Simulation summary

We ran HSE06 on MgInF5 [C2/c] and found that its computed band gap is 7.1 eV.

We ran r2SCAN on Mg2PdPt [P4/mmm] and found that its density is 9.35 g/cm³, its energy above competing phases is 11 meV/atom, its cohesive energy is 4.12 eV/atom and its states at Fermi level is 0.21 per eV per atom.

We ran r2SCAN on ScNi2Pd4 [P21/m] (remark: the magnetic order is undecided) and found that its largest atomic moment is 0.87 μB, its magnetisation is 0.19 T, its size of the spin polarisation at Fermi level is 49 % and its lead of parallel spins over the best other order is 0.0 meV per magnetic atom.

We ran r2SCANh on FeIn2Th4RuAs2O10 [P-4m2] and found that its computed band gap is 0.1 eV.